Simulation summary

## pair of neutral Cr and As atoms in vacuum, lowest-lying state found, measured from the free-atom dissociation limit
scalar-relativistic MP2 results
remark: not checked against measurements; less sure, as one determinant describes the pair poorly
interaction energy (1.4 Å apart): 16.58 eV